## V5Ge (#65), (100) face, d_slab = 4.1 Å
BLYP results
electron work function: 3.7 eV

## MnPtSe4 (C2/m), sheet, 1 layer
r2SCAN+rVV10 results
remark: not the ground state
magnetization M: 0.5 Bohr magnetons per atom

## Ag3TeSeS2F (#8)
SevenNet-0 (machine-learned potential) results
ΔE_f: -0.3 eV per atom

## Au2Pd2Mo (#164)
DFT (LDA) results
density of states within about 0.4 eV of the Fermi energy: 0.735 states/eV per atom

## Ni4MgSb (#216)
revTPSS results
density of states within about 0.4 eV of the Fermi energy: 0.992 states/eV per atom

## MnFeBr4 (R-3m), Cl substituting for Br (next to 3 Mn), 1 in 16
DFT (r2SCAN) results
remark: doubtful: it includes the strain energy of another functional's geometry
energy of substitution: -0.7 eV

## LaAu2Ge2 (I4/mmm), Ag substituting for Au, 1 in 10
DFT (r2SCAN) results
energy of substitution: 0.3 eV

## KMgSbCl6 (P312)
r2SCAN+D3(BJ) results
calculated smallest valence-to-conduction band gap at the same k-point: 3.786 eV

## HgCs4P2 (#166), (11-20) face, d_slab = 9.2 Å
hybrid DFT (HSE06) results
electron affinity χ: 1.8 eV

## MnFe4B2P (Fmmm)
DFT-PBEsol results
unit-cell edge length a: 7.650 Å
b-axis lattice constant: 7.654 Å
unit cell dimension c: 10.10 Å

## Cu2GeS2Se (#44), (010) face, d_slab = 11.2 Å
hybrid DFT (HSE06) results
remark: doubtful: it includes the strain energy of another functional's geometry
specific surface energy: 0.3 J/m^2

## MnK2GeF6 (#148), (10-10) face, d_slab = 5.2 Å
hybrid DFT (HSE06) results
magnetization M: 0.5 Bohr magnetons per atom